Calculated properties

Compound  System  Method  Remark  Result
an adlayer of Cp on Si-terminated NiSi2(111)  1.15 nm² cell  optB88-vdW//rev-vdW-DF2  not checked against measurements; a forced packing, past saturation  mean formation energy per adsorbate (6.1 per nm², against CH4(g) and H2(g)) 6.15 eV
gaseous Ta(CH3O)5  10 Pa in N2 diluent (100 Pa)  unimolecular rate theory on r2SCAN-D4//PBE0-D3(BJ)  the same calculation in ωB97M-V missed its lab check on main-group rates; faster routes may be missing  log10 of the total one-step unimolecular decomposition rate in s⁻¹ (100 °C) -15.3; log10 of the total one-step unimolecular decomposition rate in s⁻¹ (200 °C) -7.9; log10 of the total one-step unimolecular decomposition rate in s⁻¹ (300 °C) -4.2; log10 of the total one-step unimolecular decomposition rate in s⁻¹ (400 °C) -1.7; temperature at which the total one-step unimolecular decomposition rate reaches 0.01 s⁻¹ 385 °C